First-principles data

Task: estimate the r²SCAN result for La$_3$IrAu [#63].
Answer: small-sphere absorption in water over the 400–700 nm range 24 μm²/μm³ and small-sphere absorption in water over the 700–1350 nm range 5.3 μm²/μm³

Task: estimate the r²SCAN+U result for BaLaCoO$_4$ [#8].
Answer: small-sphere absorption in water over the 400–700 nm range 7.8 μm²/μm³ and small-sphere absorption in water over the 700–1350 nm range 15 μm²/μm³

Task: estimate the r²SCAN result for Hf5Ir6Zn [Immm].
Answer: small-sphere absorption in water over the 400–700 nm range 13 μm²/μm³ and small-sphere absorption in water over the 700–1350 nm range 4.4 μm²/μm³

Task: estimate the r²SCAN result for Pd$_5$PtCu$_2$ [#55].
Answer: small-sphere absorption in water over the 400–700 nm range 15 μm²/μm³ and small-sphere absorption in water over the 700–1350 nm range 3.2 μm²/μm³

Task: estimate the r²SCAN result for ordered CuTe$_{0.25}$Se$_{0.5}$S$_{0.25}$ [#82].
Answer: small-sphere absorption in water over the 400–700 nm range 57 μm²/μm³ and small-sphere absorption in water over the 700–1350 nm range 3.6 μm²/μm³

Q: What does r²SCAN give for Sc$_2$CuIn [#225]?
A: The small-sphere absorption in water over the 400–700 nm range is 18 μm²/μm³ and the small-sphere absorption in water over the 700–1350 nm range is 7.3 μm²/μm³.

Q: What does r²SCAN give for RhIr$_2$Si$_2$ [#164]?
A: The small-sphere absorption in water over the 400–700 nm range is 16 μm²/μm³ and the small-sphere absorption in water over the 700–1350 nm range is 7.7 μm²/μm³.

Q: What does r²SCAN give for YHgTl [#164]?
A: The small-sphere absorption in water over the 400–700 nm range is 12 μm²/μm³ and the small-sphere absorption in water over the 700–1350 nm range is 2.7 μm²/μm³.

Q: What does r²SCAN give for Nd2Zn6Ge3 [P-62m]?
A: The small-sphere absorption in water over the 400–700 nm range is 8.3 μm²/μm³ and the small-sphere absorption in water over the 700–1350 nm range is 2.1 μm²/μm³.

Q: What does r²SCAN give for ZrIrIn$_2$ [#63]?
A: The small-sphere absorption in water over the 400–700 nm range is 14 μm²/μm³ and the small-sphere absorption in water over the 700–1350 nm range is 3.7 μm²/μm³.

Task: estimate the r²SCAN result for Ta4Pd2N [Fd-3m].
Answer: small-sphere absorption in water over the 400–700 nm range 12 μm²/μm³ and small-sphere absorption in water over the 700–1350 nm range 4.4 μm²/μm³

Q: What does r²SCAN give for YSc2PdO [P4/mmm]?
A: The small-sphere absorption in water over the 400–700 nm range is 21 μm²/μm³ and the small-sphere absorption in water over the 700–1350 nm range is 8.4 μm²/μm³.

Q: What does r²SCAN give for Y$_3$CuGa$_3$Si$_2$ [#189]?
A: The small-sphere absorption in water over the 400–700 nm range is 12 μm²/μm³ and the small-sphere absorption in water over the 700–1350 nm range is 4.1 μm²/μm³.

Q: What does r²SCAN give for Y$_2$AgAl [#225]?
A: The small-sphere absorption in water over the 400–700 nm range is 19 μm²/μm³ and the small-sphere absorption in water over the 700–1350 nm range is 6.1 μm²/μm³.

Q: What does r²SCAN give for Sr2Pd6Ge3 [P-62m]?
A: The small-sphere absorption in water over the 400–700 nm range is 19 μm²/μm³ and the small-sphere absorption in water over the 700–1350 nm range is 7.2 μm²/μm³.

Task: estimate the r²SCAN result for Ca$_3$HfZr$_2$As$_6$ [#12].
Answer: small-sphere absorption in water over the 400–700 nm range 16 μm²/μm³ and small-sphere absorption in water over the 700–1350 nm range 4.0 μm²/μm³

Q: What does r²SCAN give for TmZn [Pm-3m]?
A: The small-sphere absorption in water over the 400–700 nm range is 16 μm²/μm³ and the small-sphere absorption in water over the 700–1350 nm range is 6.9 μm²/μm³.

Q: What does r²SCAN+U give for Sr$_2$FeZrO$_6$ [#225]?
A: The small-sphere absorption in water over the 400–700 nm range is 4.1 μm²/μm³ and the small-sphere absorption in water over the 700–1350 nm range is 25 μm²/μm³.

Task: estimate the r²SCAN result for Ca3Rh4P4 [I-43m].
Answer: small-sphere absorption in water over the 400–700 nm range 20 μm²/μm³ and small-sphere absorption in water over the 700–1350 nm range 7.4 μm²/μm³

Q: What does r²SCAN give for Mg$_3$PdAg [#63]?
A: The small-sphere absorption in water over the 400–700 nm range is 23 μm²/μm³ and the small-sphere absorption in water over the 700–1350 nm range is 2.6 μm²/μm³.

Q: What does r²SCAN give for SrPtN [#131]?
A: The small-sphere absorption in water over the 400–700 nm range is 32 μm²/μm³ and the small-sphere absorption in water over the 700–1350 nm range is 5.3 μm²/μm³.

Q: What does r²SCAN give for L21 InCu2Tb?
A: The small-sphere absorption in water over the 400–700 nm range is 17 μm²/μm³ and the small-sphere absorption in water over the 700–1350 nm range is 6.9 μm²/μm³.

Task: estimate the r²SCAN result for ZrNi$_2$Ga$_2$ [#129].
Answer: small-sphere absorption in water over the 400–700 nm range 17 μm²/μm³ and small-sphere absorption in water over the 700–1350 nm range 6.4 μm²/μm³

Task: estimate the r²SCAN result for VMo5 [Cmmm].
Answer: small-sphere absorption in water over the 400–700 nm range 9.6 μm²/μm³ and small-sphere absorption in water over the 700–1350 nm range 3.8 μm²/μm³

Task: estimate the r²SCAN result for Ni$_2$AuSn$_2$Sb$_2$ [#166].
Answer: small-sphere absorption in water over the 400–700 nm range 12 μm²/μm³ and small-sphere absorption in water over the 700–1350 nm range 4.3 μm²/μm³

Task: estimate the r²SCAN result for Sc6CoSn2 [P-62m].
Answer: small-sphere absorption in water over the 400–700 nm range 16 μm²/μm³ and small-sphere absorption in water over the 700–1350 nm range 6.6 μm²/μm³

Q: What does r²SCAN give for TaCoB2 [Pnma]?
A: The small-sphere absorption in water over the 400–700 nm range is 13 μm²/μm³ and the small-sphere absorption in water over the 700–1350 nm range is 4.5 μm²/μm³.

Q: What does r²SCAN give for YSc2GaC [P4/mmm]?
A: The small-sphere absorption in water over the 400–700 nm range is 12 μm²/μm³ and the small-sphere absorption in water over the 700–1350 nm range is 3.9 μm²/μm³.

Q: What does r²SCAN give for Y$_2$IrPd [#123]?
A: The small-sphere absorption in water over the 400–700 nm range is 26 μm²/μm³ and the small-sphere absorption in water over the 700–1350 nm range is 6.1 μm²/μm³.

Q: What does r²SCAN give for MnCoIr2 [I-4m2]?
A: The small-sphere absorption in water over the 400–700 nm range is 8.5 μm²/μm³ and the small-sphere absorption in water over the 700–1350 nm range is 3.0 μm²/μm³.

Task: estimate the r²SCAN result for Y3Pt4Ga2 [C2/m].
Answer: small-sphere absorption in water over the 400–700 nm range 20 μm²/μm³ and small-sphere absorption in water over the 700–1350 nm range 5.4 μm²/μm³

Task: estimate the r²SCAN result for SrLaPdGe$_2$ [#12].
Answer: small-sphere absorption in water over the 400–700 nm range 17 μm²/μm³ and small-sphere absorption in water over the 700–1350 nm range 6.1 μm²/μm³